Computed values

| crystal | symmetry | method | Voigt–Reuss–Hill shear modulus [GPa] | Young's modulus (Voigt–Reuss–Hill average) [GPa] | single-crystal elastic constant C11 [GPa] | single-crystal elastic constant C12 [GPa] | single-crystal elastic constant C13 [GPa] |
|---|---|---|---|---|---|---|---|
| LiAlTe$_{2}$ | R-3m | optB88-vdW | 26.02 | 63.19 | 90.41 | 24.07 | 13.83 |